## tetragonal In₂Ga₃N₅ (I4̄m2)
PBEsol+D3 results
volume: 12.9 Å³/atom

## trigonal BaFeAsO₆ (P312)
MACE-MPA-0 (machine-learned potential) results
remark: not the ground state
volume: 14.5 Å³/atom

## In2GaAl3P6 (P3m1)
PBEsol results
volume: 22.0 Å³/atom

## trigonal TiV₅ (P3̄m1)
HSE06 results
volume: 13.7 Å³/atom